We ran r²SCAN on orthorhombic RhNiSr2 (No. 38) and found that its calculated VBM–CBM gap is 0.00 eV.

When orthorhombic AuRh2Sc6 (No. 71) is calculated with r²SCAN, the bare plasma frequency ω_pl is 1.48 eV, the root mean square (RMS) electron velocity on the Fermi surface is 1.41 ×10⁵ m/s, the ρ_0λ product is 35.6 ×10⁻¹⁶ Ω m², the lowest plasma frequency ω_p is 1.18 eV, the Drude plasma energy (maximum over directions) is 1.61 eV and the figure of merit ρλ along the optimal transport axis is 30.3 ×10⁻¹⁶ Ω m².

When rhombohedral BiSbTe3 (No. 160) is calculated with r²SCAN+rVV10, the electron eff. mass (ab plane) is 0.13 m₀ and the m_e* along c is 0.50 m₀.

We ran r²SCAN on rhombohedral InY2N (No. 166) and found that its formation enthalpy is -1.20 eV/atom.

We ran r²SCAN shifted to the HSE06 gap on Cu2ZrTeSeS (C2/m) and found that its calculated onset energy in excess of the band gap E_g is 0.28 eV, its optical absorption edge at 10 μm⁻¹ (direct transitions only) is 1.73 eV, its direct contribution to the absorption coefficient at 589 nm is 15 per μm and its theoretical maximum power conversion efficiency of a 0.5 μm thick solar cell from direct absorption is 13.8 %.

We ran r²SCAN+rVV10 on monoclinic WNb3Se8 (No. 8) and found that its volume per atom is 21.9 Å3/atom.

When monoclinic Ag6Ge2O7 (No. 4) is calculated with r²SCAN, the m_e* is 0.49 m₀.

When monoclinic Ca4NdO10B3 (No. 8) is calculated with r²SCAN, the m*_h,b is 2.0 m₀, the hole effective mass along a direction 17° from [101] is 2.3 m₀ and the hole effective mass along a direction 26° from [10−1] is 8.7 m₀.

We ran r²SCAN+U on tetragonal HfCrSr2O6 (No. 87) and found that its elastic tensor component C16 is 9.7 GPa.

We ran r²SCAN on Mg2Zr3PdPt2Al (Amm2) and found that its hyperbolic spectral bandwidth Δ(ħω) is 0.00 eV and its average interband contribution to Im(ε) in the 800–2500 nm range is 36.

When tetragonal ZnCuIrTi (No. 119) is calculated with r²SCAN, the spectral reflectance R(λ) at 450 nm is 51 %, the spectral reflectance R(λ) at 550 nm is 58 %, the spectral reflectance R(λ) at 633 nm is 56 % and the spectral reflectance R(λ) at 650 nm is 57 %.

When monoclinic BiTl4Cl7 (No. 12) is calculated with HSE06, the calculated VBM–CBM gap is 2.48 eV.

When Ni2RhB (Cmcm) is calculated with r²SCAN, the magnetic moment is 0.14 μ_B/atom.

We ran r²SCAN on monoclinic GaPd8V2 (No. 12) and found that its Fermi-level DOS projected onto V 3d orbitals (per eV per V atom) is 1.74, its Fermi-level DOS projected onto Pd 4d orbitals (per eV per Pd atom) is 0.40, its Fermi-level DOS projected onto Ga 4s orbitals (per eV per Ga atom) is 0.10 and its Fermi-level DOS projected onto Ga 4p orbitals (per eV per Ga atom) is 0.32.

We ran r²SCAN on monoclinic MoSb2Se (No. 14) and found that its Mo–Se nearest-neighbor distance is 2.49 Å, its Mo–Sb nearest-neighbor distance is 2.83 Å and its distance between nearest antimony atoms is 2.87 Å.

When Ca2AgNiN2 (Pmmm) is calculated with r²SCAN, the Ag 4d orbital occupancy per atom is 9.6, the normalized first moment of the occupied Ag 4d projected density of states about E_F is -5.20 eV, the Ni 3d orbital occupancy per atom is 8.6, the normalized first moment of the occupied Ni 3d projected density of states about E_F is -2.21 eV, the N 2p orbital occupancy per atom is 4.6 and the normalized first moment of the occupied N 2p projected density of states about E_F is -3.48 eV.